DFT results

When V_Ti× in Cu₄Ti₃Si₂ (space group P6̄2m) (27-atom host supercell) is calculated with r2SCAN meta-GGA, the mean outward shift of the defect site's first shell of neighbours is -0.021 Å and the largest shift of a host atom is 0.367 Å.
When V_Mg× (next to 3 S and 1 Se) in Cd₂Mg₂S₃Se (space group Cm) (32-atom host supercell) is calculated with MGGAC, the net spin moment of the cell is 1.999 μB and the largest spin moment on one atom is 0.320 μB.